DFT results

When SiIN(CH3)2 adsorbed on Si-terminated HfSi(210) (axes b < c < a) is calculated with r2SCAN+rVV10//rev-vdW-DF2 (remark: the same calculation in rev-vdW-DF2 missed its lab check; some starts fell apart, so it may be short-lived), the formation energy, gas references CH4, NH3, SiH4, HI and H2 is -0.78 eV.

When the gas-phase reaction Ge(NiPr2)4 → Ge(NiPr2)3 + NiPr2 is calculated with ωB97M(2)//PBE0-D3(BJ) (remark: not checked against measurements), the enthalpy of bond dissociation at 298 K is 233.5 kJ mol⁻¹.

When gaseous ZnFCl (name: chlorofluorozinc) is calculated with CCSD(T)//ωB97X-D3(BJ) (remark: not checked against measurements), the AIE is 12.00 eV, the vertical electron affinity is 0.29 eV, the electron affinity E(optimized neutral) − E(optimized anion) is 0.94 eV and the E(neutral) − E(anion) at the anion's equilibrium geometry is 2.24 eV.

When a free-standing (111) slab of polar orthorhombic (Pca21) Hf0.5Zr0.5O2 with 6 cation layers (polar along c, Hf and Zr ordered in alternate layers, positive face carrying 1 extra OH⁻ and negative face 1 extra H⁺ per 45 Å²) is calculated with LDA on r2SCAN+rVV10 geometries (remark: not checked against measurements; sensitive to the arrangement of H), the vacuum level offset ΔE_vac (positive polar face minus negative polar face) is 0.58 eV.

We ran LAK on r2SCAN geometries on an O atom (bonded to 2 Ga and 1 Zn; 2.93 Å from the defect) at an O vacancy holding one H (charge +1; as H on metal; the missing O was bonded to 1 Ga and 3 Zn; nearest metals Ga at 1.7 Å, Zn at 2.0 Å, Zn at 2.3 Å, Zn at 2.6 Å and Ga at 3.8 Å) in a-InGaZnO4 (low density, 4.75 g/cc) (remark: such values missed their lab check; a learned potential made the glass) and found that its C_Q(¹⁷O) is 4.27 MHz.

We ran r2SCAN+rVV10 on the etch step (*NH)(*O)2SiF + HF(g) + HF(g) → (*O)2SiF2···*NH2 + HF(g) (HF adding across the Si-N back bond, with a second HF as the proton's relay; NH in place of one of the site's O neighbours) on hydroxylated low-cristobalite SiO2(101) with 4.9 non-geminal silanols per nm² (periodic surface cell, 1.63 nm² in area) and found that its Bader atomic charge of the reacting silicon atom in the transition-state structure is 3.34 e and its Bader atomic charge of the reacting nitrogen atom in the transition-state structure is -1.76 e.

We ran RPBE on titanium disilicide [Fddd, orthorhombic] (C54 structure, axes b < a < c, in biaxial tension in (010), equal strains in the plane, free along its normal) (remark: not checked against measurements; in r2SCAN an instability sets in before the peak) and found that its theoretical strength σ_th under biaxial loading (first maximum of true stress vs. strain) is 19.5 GPa and its biaxial ε_eng at σ_peak is 14 %.

When ruthenium replacing gallium in hexagonal gallium mononitride (spin magnetic moments of 1 and 2 μB in charge states 0 and -1, respectively, metastable in charge state -1) is calculated with DFT-HSE06 (remark: such values missed their lab check), the Franck–Condon energy E_FC in final charge state 0, from the ground-state geometry of initial charge state -1 is 0.64 eV, the Huang–Rhys S of the final charge state 0 after a vertical transition at the geometry of charge state -1 is 12, the ħω_eff, charge state q = 0, along the 0/-1 configuration coordinate is 47 meV, the Franck–Condon energy E_FC in final charge state -1, from the ground-state geometry of initial charge state 0 is 0.62 eV, the Huang–Rhys S of the final charge state -1 after a vertical transition at the geometry of charge state 0 is 12 and the ħω_eff, charge state q = -1, along the 0/-1 configuration coordinate is 44 meV.

When the etch step (*Ge)(*GeH)2GeH + H2(g) → (*Ge)(*GeH)GeH2 + *GeH2 (H2 breaking the Ge-Ge chain bond) on H-covered Ge(110) with one adatom bound to each topmost Ge (simulation box with 1.36 nm² in-plane area) is calculated with rev-vdW-DF2//r2SCAN+rVV10 (remark: not checked against measurements), the E_ads of the reactant (negative if bound) is -0.04 eV and the ΔE_rxn from isolated reactants to product is 1.00 eV.

When cleavage fracture on (311) planes in magnesium monoxide [Fm-3m, cubic] (cleaved between atomic layers 0.63 Å apart, one surface O-terminated and the other Mg-terminated) is calculated with HSE06 on r2SCAN geometries (remark: not checked against measurements; may depend on the slab's thickness; may be of another magnetic state), the ideal work of separation to form two surfaces relaxed with (1×1) periodicity is 7.02 J m-2.

When an oxygen–tin divacancy (V_O–V_Sn) in alpha-tin(II) oxide [P4/nmm, tetragonal] (in the q = 0 charge state) is calculated with DFT-r2SCAN (remark: such values missed their lab check, which had only other elements), the initial-state Sn 3d core-level binding energy shift relative to the pristine crystal for an atom 3.9 Å from the defect center (higher value of 2 inequivalent site types at that distance) is -0.02 eV, the initial-state Sn 3d BE shift vs. pristine bulk (one atom at 4.7 Å from the defect center, lower-valued of 2 distinct environments there) is -0.25 eV, the average initial-state Sn 3d core-level shift (CLS, binding-energy scale) from pristine bulk for 2 atoms in the shell 4.7 Å from the defect center, higher in value of the shell's 2 environments is 0.01 eV and the ΔE_B(Sn 3d) w.r.t. perfect bulk (initial-state approx., 1 atom, 5.3 Å from defect center) is 0.13 eV.

We ran optB88-vdW//rev-vdW-DF2 on the reaction CH2CHCCH* → CH2CHCC* + H* on Si-terminated PtSi(011) (axes b < a < c) (remark: not checked against measurements; the surface itself rearranges) and found that its ΔE_rxn (species adsorbed separately) is 0.68 eV.

When a free-standing (001) slab of polar orthorhombic (Pca21) ZrO2 with 6 cation layers (polar axis c, 1×2 cell, with 2 × (OH⁻ added on the positive face and H⁺ added on the negative face), doped with 1 Ge for Zr per 53 Å² cell, dopants in the middle layers) is calculated with r2SCAN+rVV10 (remark: not checked against measurements; sensitive to the arrangement of H; its sign can depend on which middle layer the dopants took), the vacuum-level offset of the doped film minus that of the undoped film (positively polarized surface relative to negatively polarized surface) is 0.86 eV.

When the chlorine-fluorine pair (Cl_O–F_i) in monoclinic zirconium oxide (charge 0, on the O site with 3 Zr at 2.05 to 2.16 Å, atom: Zr with 6 O at 2.05 to 2.34 Å, 1 F at 2.35 Å and 1 Cl at 2.90 Å, 2.2 Å from the defect) is calculated with PBEsol ΔSCF on r2SCAN geometries (remark: such values missed their lab check, which had only other elements), the Zr 3d core-electron binding energy shift (ΔCEBE) relative to the pristine lattice is 0.30 eV.

We ran DFT-PBEsol on amorphous Rh80N20 (melt-quenched) (remark: some light atoms bonded to each other; a learned potential made the glass) and found that its density is 10.9 g/cm³.

When CH2NH* dissociation to CH2N* + H* on the HfN(100) surface exposing both Hf and N is calculated with optB88-vdW//rev-vdW-DF2 (remark: the same calculation in rev-vdW-DF2 missed its lab check; the program warned about an electronic state), the energy barrier for the surface reaction from the adsorbed initial state is 1.54 eV and the energy of the activated complex relative to the reactant in the gas phase is -0.60 eV.

When an ordered monolayer of the carboxylic acid C13H10O2 (R-COOH → RCOO* + ½ H2, R = biphenyl-4-yl) on unmodified tungsten (110) (3.54 molecules/nm², 1 per cell) is calculated with rev-vdW-DF2 (remark: this kind of calculation missed its lab check; a carboxylate has bent over, and binds through its carbon too), the ML thickness (top atom of uncoated substrate to top atom of film, leaving out H) is 8.8 Å.

When vanadium (V, which isn't a vacancy) on Cd's site in zinc-blende CdTe [F-43m] is calculated with DD-RSH-CAM (remark: this method missed its lab check on levels), the spectral width of the emission at room temperature (e⁻ capture, initial q = +1) is 0.31 eV.

We ran PBE0-D3(BJ)//ωB97X-D3(BJ) on the gas-phase dissociative ionization e⁻ + Ru(cod)(CO) → Ru(CO) + cod⁺ + 2 e⁻ (cod: 1,5-cyclooctadiene) (remark: not checked against measurements) and found that its 0 K thermochemical limit for the reaction is 11.06 eV.

When an O atom (bonded to 2 In and 2 Zn; 2.54 Å from the defect) at an O vacancy holding two H (charge 0; as two H on metals; the missing O was bonded to 2 In and 1 Zn; nearest metals Zn at 1.9 Å, In at 2.0 Å, In at 2.1 Å, In at 3.1 Å and In at 3.4 Å) in amorphous In-Zn-O with In:Zn = 1:1 is calculated with DFT-r2SCAN (remark: such values missed their lab check; a learned potential made the glass; includes a lasting rearrangement of the glass), the C_Q(¹⁷O) is -2.30 MHz and the η_Q is 0.67.

When chlorine replacing oxygen in bixbyite yttrium(III) oxide (lowest-energy structure taken separately for each charge) is calculated with DFT-HSE06 (remark: not checked against measurements), the trap level E_t − E_v (+/0) is 4.91 eV, the pressure coefficient of ε(+1/0) − E_V is 14 meV/GPa and the pressure derivative of the (+1/0) level depth below the conduction-band minimum is 15 meV/GPa.

When AuCu3-type lanthanum tristannide is calculated with DFT-r2SCAN (remark: not checked against measurements; the lattice has imaginary phonons at 295 K in one or more functionals), the Sn d-state weight in the summed PDOS at E_F is 2 %.

When a freestanding (0001)-oriented film of wurtzite AlN (P63mc, 2 cation layers thick) (bare, faces named by its polarization as cut) is calculated with one-shot HSE06 on r2SCAN+rVV10 orbitals and geometries (remark: not checked against measurements; the film left that phase as it relaxed, and what it became depends on the search; the k-mesh can miss a band edge), the ionization energy at the positive polar face is 6.55 eV, the ionization potential of the negatively polarized surface is 6.56 eV, the χ (P⁺ surface) is 1.44 eV, the EA (negative polar face) is 1.44 eV and the computed VBM–CBM gap (counting any surface states) is 5.12 eV.

When the gas-phase dissociation GaMe2(dmae) → GaMe(dmae) + CH3 (dmae: 2-dimethylaminoethoxo) is calculated with ωB97M-V//ωB97X-D3(BJ) (remark: not checked against measurements), the bond dissociation energy (BDE) at 0 K is 3.33 eV.

We ran r2SCAN+rVV10 on Ga(acac)3 adsorbed on hydroxylated α-Al2O3(0001), with 15.3 bridging OH per nm² (coverage 0.73 per nm², intact) and found that its shortest H···O hydrogen-bond distance (surface O-H donor) is 2.04 Å, its maximum adsorption-induced Ga–O bond length change is 0.035 Å, its maximum adsorption-induced C–O bond length change is 0.015 Å and its largest change in carbon-carbon bond length on adsorption is -0.011 Å.

When interstitial hydrogen in amorphous indium gallium zinc oxide (In:Ga:Zn = 5:1:6) (162-atom model no. 2, E_F = E_CBM, chemical potential from ½H2) is calculated with HISS (remark: a learned potential made the glass; not checked against measurements; includes a lasting rearrangement of the glass), the minimum E_form over sites (q = -1, hydroxyl next to 2 trapped electrons) is -0.04 eV.

When the gas-phase dissociative electron attachment e⁻ + SiMe2(OH) → SiMe2⁻ + OH is calculated with CCSD(T)//ωB97X-D3(BJ) (remark: not checked against measurements), the 0 K thermochemical limit for the reaction is 3.84 eV.

When the reaction PH3(g) → PH2* + H* (dissociative adsorption) at the two atoms of one dimer (bare Si and bare Si) on clean Si(001)-2×1 with a single Ge atom at the nearest non-bonded equivalent surface site (slab model with a 2.36 nm² lateral cell) is calculated with RPBE//r2SCAN+rVV10 (remark: r2SCAN+rVV10 missed its lab check on barriers), the energy of the transition state above the separated reactants is -0.02 eV and the backward reaction barrier is 1.70 eV.

We ran ωB97M-V//ωB97X-D3(BJ) on gaseous Rh(C2H4)(CO) (name: carbonyl(ethylene)rhodium) (remark: a ground state's spin is unsure) and found that its energy of the relaxed cation relative to the cation at the neutral geometry is -0.89 eV.

When an inhibitor layer of 3-hexyne (bound by hexyne + H* → C6H11*) on native oxide of molybdenum, modeled as amorphous MoO3 with 4.1 OH per nm² (1.46 nm² of surface per supercell) is calculated with r2SCAN+rVV10 (remark: this method missed its lab check on layers' densities and losses; one patch of a glass that a learned potential made), the ΔE per molecule added, θ = 0 → 0.7 nm⁻² is -1.92 eV, the ΔE per molecule added, θ = 0.7 → 1.4 nm⁻² is -1.69 eV, the ΔE per molecule added, θ = 1.4 → 2 nm⁻² is -1.72 eV, the ΔE per molecule added, θ = 2 → 2.7 nm⁻² is -1.59 eV and the ΔE per molecule added, θ = 2.7 → 3.4 nm⁻² is -0.85 eV.

We ran PBE0-D3(BJ)//ωB97X-D3(BJ) on the gas-phase dissociation VCp2 → VCp + Cp (remark: not checked against measurements) and found that its bond dissociation energy (BDE) at 0 K is 4.96 eV.

We ran r2SCAN+rVV10 on the reaction H(g) → H(surface) on H-adsorbed Ir(111) (θ = 7.9 H/nm², initially adsorbate-free surface) (periodic surface cell, 0.76 nm² in area) (remark: this method missed its lab check) and found that its integral reaction energy at this coverage, averaged from zero coverage is -2.90 eV.